First-principles data

| compound | case | theory | remark | log10 of the uptake rate on Ru(0001) over that on SiO2 (250 °C) | log10 of the uptake rate on Ru(0001) over that on SiO2 (350 °C) |
|---|---|---|---|---|---|
| bare Ru(0001) versus amorphous SiO2 with 4.1 OH per nm² | initial uptake of (2,4-dimethylpentadienyl)(ethylcyclopentadienyl)ruthenium after the inhibitor trimethoxy(propyl)silane (100 Pa; a layer with a one-molecule gap in each cell wherever it stays), precursor at 10 Pa | transition-state theory on r2SCAN+rVV10 (no better than guessing on published processes) | this method missed its lab check on sticking probabilities; first steps on ideal surfaces, not a film's selectivity; one patch of a glass that a learned potential made; the slab has a lower form; this approach missed its lab check on selectivity; uptake on SiO2 is rough | 7.1 | 5.8 |